Computed values

r2SCAN run on amorphous form of In2O3, O atom (bonded to 3 In; 3.42 Å from the defect) at interstitial H (charge +1; as a hydroxyl; nearest metals In at 2.7 Å, In at 2.8 Å, In at 3.1 Å, In at 3.2 Å and In at 3.2 Å) (remark: not checked against measurements; a learned potential made the glass; includes a lasting rearrangement of the glass; without the cell's charged background, about 0.2 eV higher per unit of positive charge; with the core hole its sign may differ) finished: O 1s binding energy shift without final-state effects, relative to the O average in the defect-free film = -0.18 eV, O 1s BE shift (initial state only, same atom, defective minus pristine) = -0.02 eV
HSE06 run on beta-Ga2O3, V_O, on O bonded to 4 Ga at 2.01 Å on average, magnetization 0 μB per cell at charge +2 and 1 μB per cell at charge +1, not the lowest-energy form at charge +1 (remark: one charge is never the lowest (negative U); the host also self-traps holes; such values missed their lab check) finished: PL band width W(0 K) for hole capture by the +1 state = 0.53 eV
RPBE//rev-vdW-DF2 run on CCCHCHCHCH ring adsorbed on Rh(111) (remark: the same calculation in rev-vdW-DF2 missed its lab check) finished: formation energy referenced to gas-phase CH4 and H2 = 7.72 eV
ωB97M-V without VV10//ωB97X-D3(BJ) run on gaseous GeO(OH), name: hydroxooxogermanium finished: dipole moment = 1.73 D
rev-vdW-DF2 run on decomposition of surface-bound cyclo[CH(SiCl3)CHCHCHCH] to surface cyclopentadienyl and surface SiCl3 on CoSi2(110) terminated by both Co and Si (remark: not checked against measurements) finished: reaction energy E_rxn, non-interacting separate adsorbates = -0.45 eV
HSE06 run on Si dangling bond with three Si back-bonds near the SiO2/Si0.75Ge0.25(001) interface, the Si0.75Ge0.25 strained to Si, 0.8 Å into the Si0.75Ge0.25 from interface 2, total charge 0, reaction: Si• + HF → Si-F + H (remark: one path at one site in one model; the released atom ends up bonded, not free; the products have a lower arrangement; not checked against measurements) finished: energy of the final state with respect to the neutral dangling bond plus free HF = -0.23 eV
LC-ωPBE-D3(BJ)/SMD//B3LYP-D4 run on aqueous oxidation of the Si-Si bond of Si(SiH3)(OH)2-SiH3 (a cluster model of silicon) by peracetic acid with HF, 3 further explicit waters, etchant at 1 mol/L, its parts already together, an alternative to the lowest path found, multistep oxidation (remark: this method missed its lab check) finished: largest free energy barrier at 25 °C measured from the reactants or any preceding minimum = 96.6 kJ mol⁻¹
r²SCAN ΔSCF on r²SCAN+rVV10 geometries run on hydroxylated (111) surface of MgO with a bridging OH coverage of 13.1 nm⁻², surface O atom (bonded to H and 3 Mg, and to Mg of the adsorbate; donating an H bond to O; 0.3 Å above the adsorbate-free surface's top heavy atom) beside the adsorbed product of the step O-H* + O-Mg(C5H5)* → (O)2Mg* + CpH (earlier: MgCp2 binds at O-H and loses Cp as CpH), coverage 1.09 × 10¹⁴ cm⁻² (remark: its lab check passed, but had no case like this; the product may have lower forms) finished: O 1s binding energy (referenced to the vacuum level of the adsorbate-free surface, calibrated to one measured line) = 534.92 eV, O 1s binding energy shift relative to the substrate peak = 2.69 eV, initial-state contribution to the O 1s core-level shift relative to the substrate peak = 2.08 eV, final-state (screening) contribution to the O 1s binding energy shift from the substrate line = 0.61 eV
r²SCAN molecular dynamics run on H-covered Si(111) (one H on each first-layer Si) after incorporating 1.7 HF units per nm² of surface, recoil ejection of SiHF2 from the surface, entire SiHF2 fragment knocked perpendicularly away from the surface, initially held by 1 Si–Si bond with its Si atom 0.65 Å lower than the highest atom, lateral cell area 1.15 nm², 0 K (remark: this method missed its lab check on differences between elements' cohesive energies; the threshold for a recoil of one of its atoms alone could be quite different) finished: recoil energy at the ejection threshold = 4.28 eV, ratio of the threshold recoil energy T_th to the fixed-atom removal energy E_rem = 1.44
B2GP-PLYP-D3(BJ)//ωB97X-D3(BJ) run on the gas-phase ion-pair formation e⁻ + W(tBu)Cl5 → W(tBu)Cl4⁺ + Cl⁻ + e⁻ (remark: not checked against measurements; a ground state's spin is unsure) finished: thermochemical threshold E_th(0 K) = 6.31 eV
PBEsol ΔSCF on r²SCAN geometries run on wurtzite GaN [P63mc], Al on Ga's site next to O on N's site, charge +1, atom: O with 1 Al at 1.90 Å and 3 Ga at 2.06 to 2.08 Å, part of the defect (remark: such values missed their lab check) finished: O 1s core-level shift with respect to O_N in the +1 charge state = 0.11 eV
LAK on r²SCAN geometries run on underdense amorphous InGaZnO4 of density 5.53 g/cm³, O atom (bonded to 1 Ga and 2 Zn at 1.83 to 1.94 Å), defect-free, melt-quenched sample 6 (remark: such values missed their lab check; a learned potential made the glass) finished: ¹⁷O quadrupole coupling constant (C_Q) = 4.29 MHz